Compound	System	Theory	Remark	Result
gaseous Zn(NCO)	name: (isocyanato)zinc	ωB97X-D3(BJ)	-	charge on the Zn atom from Hirshfeld population analysis (HPA) 0.42 e; Hirshfeld charge on the isocyanato ligand -0.43 e; Hirshfeld ρ$_{s}$(Zn) 0.91; Hirshfeld spin population on the isocyanato ligand 0.09
(001)-oriented ferroelectric PbTiO$_{3}$ film (P4mm) sandwiched between short-circuited VN(001) electrodes	17 cation planes thick, ending in PbO, rock-salt VN strained to fit the film, abrupt single-domain model	spin-polarized r²SCAN+rVV10 on geometries relaxed without spin	the same calculation in r2SCAN+rVV10 missed its lab check; the electrode is strained by up to 5.3%; carriers spilled into the film in r2SCAN+rVV10, so barriers and fields reflect a pinned band edge, not the interface; includes any change in the interface's bonding	Δφ$_{Bn}$ on switching P from pointing toward the electrode to pointing away from it -0.07 eV